First-principles data

clean (010) surface of β-Ga2O3, surface O atom (bonded to 2 Ga, and to Si of the adsorbate; 0.1 Å above the adsorbate-free surface's top heavy atom; O-Ga 1.90 to 2.23 Å, O-adsorbate Si 1.63 Å) beside reacted SiH(NMe2)3 (split into C4H12N2Si (on Ga and O), H (on Ga) and C2H6N (on Ga)), surface coverage 0.73 nm⁻² / r2SCAN ΔSCF on r2SCAN+rVV10 geometries (remark: its lab check passed, but had no case like this; the surface is metastable, as it has a lower form; other products may be lower) / O 1s core-level binding energy (CLBE, from the surface's pre-adsorption vacuum level, aligned to one measured peak) 537.13 eV / O 1s chemical shift referenced to the substrate's own O 1s line 0.79 eV / initial-state part of BE(O 1s) − BE(substrate O 1s) 0.53 eV / final-state (screening) contribution to the O 1s binding energy shift from the substrate line 0.26 eV
H-covered In0.5Ga0.5P(001) (2×2), band of the rock of CH3 bonded to Zn (2 modes per cell) at the reacting site after the step Zn(CH3)2(g) + H* → ZnCH3* + CH4(g) (at a surface P atom; with one H on each dimer), slab model with a cell area of 1.3 nm² / r2SCAN+rVV10 (remark: the product may have lower forms) / mean harmonic wavenumber weighted by IR intensity 688 cm-1 / harmonic wavenumber with deuterium substituted for hydrogen 524 cm-1
AlCl3 adsorbed on Al-terminated Al3Ta(110) precovered with 8.6 CH3O per nm², 1.4 nm² cell / RPBE//rev-vdW-DF2 (remark: the same calculation in rev-vdW-DF2 missed its lab check on clean surfaces; the surface itself rearranges; the layer rearranges into a lower form than its reference; it may split as it lands; it binds differently on the clean surface) / change in adsorption energy relative to the clean surface (positive = weaker binding) 1.60 eV
amorphous In-Zn mixed oxide with a molar In-to-Zn ratio of 2:1, Zn atom (bonded to 4 O; to 5 O without the defect; 1.85 Å from the defect) at an O vacancy (charge +2; the missing O was bonded to 1 In and 3 Zn; nearest metals Zn at 1.8 Å, Zn at 2.0 Å, In at 2.7 Å, Zn at 2.7 Å and In at 3.3 Å) / LAK on r2SCAN geometries (remark: such values missed their lab check; a learned potential made the glass) / zinc-67 quadrupolar coupling C_Q 17.2 MHz
CO2 on the Si-terminated (112) surface of tetragonal WSi2 bearing 9.6 CO species per nm², periodic surface cell of 1.24 square nanometres / rev-vdW-DF2 (remark: the surface itself rearranges; the layer rearranges into a lower form than its reference; an adsorbed state may be short-lived; the layer has a lower arrangement that the search missed; the search may have missed a lower arrangement of the layer; may include a further rebuilding of the surface; the layer is metastable) / q_Bader(ads) -0.01 e / ΔΦ (after minus before adsorption) -0.29 eV / highest harmonic vibrational frequency of the adsorbate 2349 cm-1
sphalerite ZnTe, Zn-site Ge (GeZn), defect conc. 1E20/cm³, charge 0 / r2SCAN + T-matrix and Boltzmann transport (remark: this method missed its lab check) / average phonon-defect scattering rate at 0.5 THz due to force-constant changes only 2.0 ns⁻¹ / average phonon-defect scattering rate at 1 THz due to force-constant changes only 220 ns⁻¹ / average phonon-defect scattering rate at 1.5 THz due to force-constant changes only 64 ns⁻¹ / average phonon-defect scattering rate at 2 THz due to force-constant changes only 38 ns⁻¹
reaction Ru(C6H6)(chd)* + O* → Ru(chd)* + cyclo[CH(O)CHCHCHCHCH]* on Ru(10-11), chd: 1,3-cyclohexadiene / rev-vdW-DF2 (remark: this method puts whole depositions too far uphill; an adsorbate's ring lies on the surface, and has nearly left its metal) / ΔE_r (each adsorbed species calculated separately) -2.13 eV
pristine AlN(10-10), O atom (in C6O5W; bonded to C; 5.2 Å above the adsorbate-free surface's top heavy atom; one of 2 alike) of reacted W(CO)6 (split into C6O5W (on Al and N) and O (on Al)), surface coverage 1.08 nm⁻² / HSE06 ΔSCF on r2SCAN+rVV10 geometries (remark: its lab check passed, but had no case like this; other products may be lower) / O 1s core-level binding energy (CLBE, from the surface's pre-adsorption vacuum level, aligned to one measured peak) 537.93 eV
non-crystalline LaAlO3, reaction Al-O + H2S → Al-SH + H-O of one molecule with one Al-O bond, single reactive Al–O bond (1.73 Å, chosen for low TS energy), attacked Al coordinated to 4 O, leaving O coordinated to 2 Al and 1 La, making 114° and 138° with the bond, in the post-reaction structure / r2SCAN+rVV10 (remark: a learned potential made the glass; other bonds change too; the attacked bond doesn't fully break) / Al(attacked)–O(leaving) distance 1.92 angstrom / separation between the Al under attack and the incoming molecule's S 2.71 angstrom / distance between the attacking molecule's sulfur and the transferring hydrogen 3.88 angstrom / r(leaving O···transferred H) 1.00 angstrom
Si(100) 2×1 with both atoms of every dimer bearing one H, after 2.5 HF per nm² have adsorbed, removal of one surface atom as SiF2(g), in-plane supercell area: 1.18 nm2 / RPBE//r2SCAN+rVV10 (remark: not checked against measurements; a rebuilt layer, which a real surface needn't reach; an upper bound) / removal energy at the easiest site found, with any ligands taken from the surface 1.42 eV
hydroxylated m-HfO2(-111) slab with 2.3 singly coordinated and 2.3 bridge-bonded OH groups per nm² of surface, C atom (bonded to 3 H and F) of intact adsorbed CH3F, surface coverage 0.76 nm⁻² / r2SCAN ΔSCF on r2SCAN+rVV10 geometries (remark: not checked against measurements) / initial-state contribution to the C 1s core-level shift relative to C bonded to 3 H and F in gaseous CH3F 0.45 eV
amorphous In-Ga-Zn oxide (In:Ga:Zn = 1:4:1), O atom (neighbours Ga at 1.79 Å (which has 4 O), Ga at 1.95 Å (5 O), Zn at 1.97 Å (4 O)), defect-free, quenched sample 6, 1 eV broadening, energy scale calibrated to ZnO's measured peak / r2SCAN with half a core hole (remark: such values missed their lab check; a learned potential made the glass) / E_onset (O K-edge, σ = 0.25 Mb) 532.48 eV / centroid energy of the O K-edge absorption spectrum between 528 and 548 eV 539.31 eV / O K-edge XAS peak position (1st of 4 peaks) 535.1 eV / energy of the 2nd of 4 peaks in the O K-edge XANES 536.9 eV / O K-edge XAS peak energy E_peak (3rd of 4) 539.5 eV / E_peak (O K-edge XAS, peak 4 of 4) 542.2 eV
cyclo[C(CH2CH3)(SiH2)CHCHCHCH]* → EtCp* + SiH2* on Co/Si-terminated CoSi2(110) / RPBE//rev-vdW-DF2 (remark: not checked against measurements) / ΔE_r (each adsorbed species calculated separately) -0.07 eV
HfO2 in the tetragonal P42/nmc structure with Li replacing 6.25% of the cations, charge-balanced by vacancies on 4.69% of the O sites, zero external stress, random alloy modelled by one Hf30Li2O61 SQS / DFT (PBEsol) (remark: not checked against measurements; the tetragonal cell is distorted, and is tetragonal only on average) / min(a_pc, b_pc, c_pc) 5.074 angstrom / b_pc (a_pc ≤ b_pc ≤ c_pc) 5.085 angstrom / largest of the three pseudocubic cell lengths 5.095 angstrom
Ir(111)-(2×2) with 0.25 ML of O in fcc sites, reacted SiMe2Cl2 (split into C2H6ClSi (on Ir and O) and Cl (on Ir)), surface coverage 0.98 nm⁻² / r2SCAN on r2SCAN+rVV10 geometries (remark: other products may be lower) / Φ (with adsorbate) 4.90 eV
bixbyite In2O3 in Ia-3, N on O's site next to N on O's site, charge +2, spin 1, about C2 symmetry, nucleus: In with 5 O at 2.13 to 2.17 Å and 1 N at 2.43 Å, 2.43 Å from the atom with the most spin, mean of 2 alike / DD-PBE0 on HSE06 geometries / ¹¹⁵In nuclear quadrupole coupling constant 165 MHz / ∫(ρ↑ − ρ↓) dV over the atom's Voronoi cell 0.031 electrons
alpha-quartz SiO2 in P3221, S on O's site next to Zr on Si's site, net spin 0 μB at charge +2 and 1 μB at charge +1, in a metastable form at charge +2 / DD-r2SCAN (remark: it has rearranged away from the named sites) / transition level ε(+1/+2) measured from the VBM 2.23 eV / transition level ε(+1/+2) measured down from the CBM 8.35 eV
Al in Fm-3m, no. 225, Cu diffusion via vacancies, Al-site substitutional–vacancy pair, vacancy also on the Al site / DFT (r2SCAN) (remark: not checked against measurements) / activation energy for migration in three dimensions 0.65 eV / E_saddle,max (solute hops) − E_min (solute–vacancy pair) 0.65 eV / vacancy–solute binding energy, positive for attraction 0.01 eV
elementary step *Hf(NH3)Cl3 → *Hf(HCl)(NH2)Cl2 on the Hf/N-terminated (100) surface of HfN / harmonic transition-state theory on rev-vdW-DF2 (remark: this method missed its lab check on barriers) / log₁₀ of the forward rate constant k_f (s⁻¹) at 200 °C -3.7 / log₁₀ of the forward rate constant k_f (s⁻¹) at 300 °C -0.8 / log₁₀ of the forward rate constant k_f (s⁻¹) at 400 °C 1.3 / log10 of the reverse rate constant in s⁻¹ at 300 °C 12.0
hexagonal GaN, N vacancy neighboring N-site S (VN–SN), spin state with total moment 0 μB for defect charge +2 and 1 μB for defect charge +1 / DD-r2SCAN (remark: the pair isn't bound at some charges) / total mass-weighted distortion ΔQ (+2/+1) 3.22 amu^½ Å / maximum ionic displacement between the +2 and +1 charge states 0.23 angstrom
fluorinated anatase TiO2(001), with 4.7 terminal F per nm², etch step *TiF + *O + HF(g) + HF(g) → *TiF-F + *O-H + HF(g) (HF splitting its H-F bond over TiF and O, with a second HF as the proton's relay), 1.28 nm² cell / rev-vdW-DF2//r2SCAN+rVV10 (remark: not checked against measurements; a higher saddle may lie on the way; the saddle covers only a later part of the step; the saddle covers only part of the step) / reverse reaction barrier with an intermediate as the initial state 0.70 eV
gas-phase dissociative ionization e⁻ + BCl2(iPr-amd) → BCl2 + iPr-amd⁺ (rearranged) + 2 e⁻, iPr-amd: N,N'-diisopropylacetamidinato / PBE0-D3(BJ)//ωB97X-D3(BJ) (remark: not checked against measurements) / 0 K thermochemical threshold energy 10.90 eV
wurtzite ZnO, Zn-site Li neighboring Zn-site Cu (LiZn–CuZn), charge -1, spin 1/2, about Cs symmetry, nucleus: Zn with 4 O at 1.94 to 1.99 Å, 3.13 Å from the atom with the most spin, mean of 2 alike / hybrid DFT (HSE06) / C_Q(⁶⁷Zn) -7.83 MHz / EFG asymmetry (V_xx − V_yy)/V_zz 0.49 / ∫(ρ↑ − ρ↓) dV over the atom's Voronoi cell 0.001 electrons / net s-electron spin within the atom's projector augmented-wave sphere -0.001 electrons / p-projected spin magnetization within the atom's PAW sphere -0.001 electrons / N_d↑ − N_d↓ in the atom's PAW sphere 0.002 electrons
β-Si3N4(0001) with 6.0 NH2 and 6.0 NH per nm², band of the scissor of NH2 bonded to Si (2 modes per cell) at the reacting site after the step N-H* + Ru(EtCp)(dmpd) → N-Ru(EtCp)* + Hdmpd (dmpd = 2,4-dimethylpentadienyl), 1.5 nm² cell / r2SCAN+rVV10 (remark: such values missed their lab check in r2SCAN+rVV10; the product may have lower forms) / mean harmonic wavenumber weighted by IR intensity 1510 cm-1 / harmonic wavenumber with deuterium substituted for hydrogen 1134 cm-1